Simulation summary

MnSe5 (P2/m) by r2SCAN+rVV10 => max. atomic-sphere spin moment m_s 3.12 μB
Ba2LaGaSe5 (Cmc21) by HSE => computed band gap 1.76 eV
CrTiGeC (No. 164) by r²SCAN => mean ε2 over 800–2500 nm (interband only, no Drude term) 34
Ca2Hf3O8 (C2/m) by r²SCAN => VB1–VB2 splitting 0.11 eV
ScNiON (No. 123) by r²SCAN => stiffness matrix element C11 391 GPa, stiffness matrix element C12 104 GPa, stiffness matrix element C13 113 GPa, stiffness matrix element C33 457 GPa, stiffness matrix element C44 118 GPa, stiffness matrix element C66 148 GPa
CoAcF6 (No. 12) by r2SCAN+U => mean local plus induced spin moment per Co atom 4 μB
La3RuPd2 (P4/mmm) by r²SCAN => reflectance at 450 nm 50 %, reflectance at 550 nm 54 %, reflectance at 633 nm 56 %, reflectance at 650 nm 56 %
VNbP (No. 189) by r²SCAN => real relative permittivity (n² − k²) at 633 nm 0.90, imaginary permittivity ε″ at 633 nm 35
TaInCa2O6 (No. 14) by r²SCAN => number of electrons in occupied 2p states per O atom 5.1, O 2p-band center vs. VBM (occupied states) -1.62 eV
Ir3RhTi4 (No. 139), iridium-193 Mössbauer spectra by r²SCAN => ⟨δ⟩ relative to Ir metal 1.44 mm/s
PtTaZr2 (No. 123) by r²SCAN => compression modulus 158 GPa
Ca6Bi2AsP (P21/c) by HSE => computed minimum direct band gap 1.37 eV, computed energy gap including spin-orbit interaction 1.05 eV, computed minimum direct band gap with spin-orbit coupling 1.05 eV
Ba4GeBr3 (No. 13) by r2SCAN+rVV10 => N(E_F) 0.35 per eV per atom
BaSbO2At (No. 63) by r2SCAN+rVV10 => first-neighbor distance r(Sb–O) 2.11 Å, first-neighbor distance r(Ba–O) 2.71 Å, first-neighbor distance r(Ba–At) 3.55 Å
GaInCaBa (No. 216) by r²SCAN => compression modulus 32 GPa
WTeCl9 (No. 2) by r2SCAN+U+rVV10 => mean Bader effective charge Q_B of W 2.36 e, mean Bader effective charge Q_B of Te 1.88 e, mean Bader effective charge Q_B of Cl -0.47 e
PtFeMo3N (No. 198) by r2SCAN + SOC => Mo orbital moment for magnetization along the a axis -0.002 μB, Fe orbital moment for magnetization along the a axis 0.057 μB, Pt orbital moment for magnetization along the a axis 0.015 μB
Fe5CuO8 (No. 216) by r2SCAN+U => stiffness matrix element C11 254 GPa, stiffness matrix element C12 148 GPa, stiffness matrix element C44 79.4 GPa
AuCuNi (No. 63) by r²SCAN => mean Bader effective charge Q_B of Ni 0.16 e, mean Bader effective charge Q_B of Cu 0.28 e, mean Bader effective charge Q_B of Au -0.45 e
Ba3RhAu (P21/m) by r²SCAN => mean Bader effective charge Q_B of Ba 0.96 e, mean Bader effective charge Q_B of Rh -1.25 e, mean Bader effective charge Q_B of Au -1.65 e
Ir5RuSc6 (No. 65) by r²SCAN => average volume per atom 16.5 Å^3/atom
SnAu4 (No. 12) by r²SCAN => L* value 89, color coordinate a* -2, b* value 8, metric chroma C*_ab 8
TiHfMn2O6 (No. 146) by r2SCAN+U => m_e* (∥ ab) 5.0 m_e, electron effective mass along [001] 4.1 m_e
VCu3O6 (No. 36) by HSE => computed band gap 2.20 eV